Rh4HfSc3SbTe3 (P-42m, no. 111), gap: HSE06, wavelength: 375, period: 100, width: 30, height: 150; r²SCAN with the gap of HSE06, with independent particles; optical constant n of the film at a wavelength of 375 nm: 3.75; film extinction coefficient at 375 nm: 2.26